Simulation summary

Within r2SCAN on HSE06 geometries, the (F_O–V_O) defect complex in m-hafnium dioxide (charge 0, spin 1/2, on the O site with 4 Hf at a mean 2.20 Å and the O site with 3 Hf at a mean 2.08 Å, about C1 symmetry, nucleus: Hf with 7 O at 2.04 to 2.27 Å, 3.57 Å from the atom with the most spin) (remark: hardly checked against measurements for such a metal; the orbital term is left out, and may be large; the isotropic part lacks core polarization) is found to have an isotropic hyperfine coupling constant of ¹⁷⁷Hf of 7.67 MHz and a dipolar ¹⁷⁷Hf hyperfine coupling constant T (A∥ = a_iso + 2T) of -0.33 MHz.